Calculated properties

the reaction N2O* → NO* + N* on Cu(111) by RPBE//rev-vdW-DF2 → E$_{TS}$ − E$_{IS}$, with the adsorbed reactant as initial state 1.96 eV, E$_{TS}$ relative to the gas-phase reactant 2.06 eV
the reaction Ir(C2H5)Cl2* → Ir(C2H4)Cl2* + H* on Ir(111) by r2SCAN+rVV10//rev-vdW-DF2 (remark: the same calculation in rev-vdW-DF2 missed its lab check; further bonds break past the saddle) → E$_{TS}$ − E$_{IS}$, with the adsorbed reactant as initial state 0.03 eV
step Al(Me-amd)I2_ads → Al(Me-amd)I_ads + I_ads over Al/Co-terminated CoAl(110), Me-amd: N,N'-dimethylacetamidinate by r2SCAN+rVV10//rev-vdW-DF2 (remark: the same calculation in rev-vdW-DF2 missed its lab check; an adsorbate has partly split; the slab's lower magnetic state isn't used) → E$_{TS}$ − E$_{IS}$, with the adsorbed reactant as initial state 0.21 eV
dissociation of adsorbed SiCl$_4$ into adsorbed SiCl$_3$ and Cl on Ru(0001) by optB88-vdW//rev-vdW-DF2 (remark: the same calculation in rev-vdW-DF2 missed its lab check) → E$_{TS}$ − E$_{IS}$, with the adsorbed reactant as initial state 0.32 eV, E$_{TS}$ relative to the gas-phase reactant -0.32 eV